Simulation summary

B2GP-PLYP-D3(BJ)//ωB97X-D3(BJ) gives the gas-phase ion-pair formation e⁻ + Zr(iPr)(OMe)3 → Zr(iPr)(OMe)2⁺ (rearranged) + OCH3⁻ + e⁻ (remark: not checked against measurements) a thermodynamic threshold (T = 0 K) of 9.04 eV.

B2GP-PLYP-D3(BJ)//ωB97X-D3(BJ) predicts that the gas-phase dissociative ionization e⁻ + GeMeF → GeMe⁺ + F + 2 e⁻ (remark: not checked against measurements) has a thermodynamic threshold (T = 0 K) of 12.39 eV.

ωB97M-V//ωB97X-D3(BJ) gives dissociative electron capture by gaseous BH2(AsH3) to give BH(AsH3) + H⁻ (remark: not checked against measurements; a ground state's spin is unsure; a species has a lower, rearranged form; the neutral has a lower form) a thermodynamic threshold (T = 0 K) of 3.57 eV.

PBE0-D3(BJ)//ωB97X-D3(BJ) predicts that gas-phase dissociative attachment (e + GaCl2(NSi2H6) → NSi2H6 + GaCl2⁻) (remark: not checked against measurements) has a thermodynamic threshold (T = 0 K) of 0.78 eV.

ωB97M-V//ωB97X-D3(BJ) predicts that the gas-phase dissociative electron attachment e⁻ + Ni(C2H4)(CO) → Ni(CO)⁻ + C2H4 (remark: not checked against measurements) has a thermodynamic threshold (T = 0 K) of 1.20 eV.

CCSD(T)//ωB97X-D3(BJ) gives the gas-phase electron-impact dissociative ionization InF2Br + e⁻ → F⁺ + InFBr + 2e⁻ (remark: not checked against measurements) a thermodynamic threshold (T = 0 K) of 21.81 eV.

B2GP-PLYP-D3(BJ)//ωB97X-D3(BJ) gives the dissociative attachment of a free electron to CHCl2I (gas phase, products CCl2I⁻ and H) (remark: not checked against measurements) a thermodynamic threshold (T = 0 K) of 1.72 eV.

PBE0-D3(BJ)//ωB97X-D3(BJ) predicts that gas-phase dissociative attachment (e + WF3(NH2) → NH2⁻ + WF3) (remark: not checked against measurements; a ground state's spin is unsure) has a thermodynamic threshold (T = 0 K) of 3.01 eV.